Simulation summary

crystal	space group	system	theory	calculated largest gap near EF [eV]	calculated electronic gap between occupied and empty levels [eV]
Be2Sn2P3As	C2	In_Sn, substitution level 1/8	HSE06	1.343	0.000
Zn3S2Se	I-4m2	-	HSE06	2.943	2.943